First-principles data

[r2SCAN+rVV10] a-SiO₂-GeO₂ (37 mol% GeO₂, balance SiO₂) (remark: a learned potential made the glass): density = 2.786 g/cm³, Young's modulus = 61.210 GPa, mean coordination of the cations = 4.020, mean bond length = 1.667 Å, formation energy = -2.505 eV/atom
[r2SCAN+rVV10] amorphous Zr48Al32Hf20 oxide (remark: a learned potential made the glass): density = 5.783 g/cm³, Young's modulus = 148.566 GPa, mean coordination of the cations = 5.915, mean bond length = 2.043 Å, formation energy = -3.545 eV/atom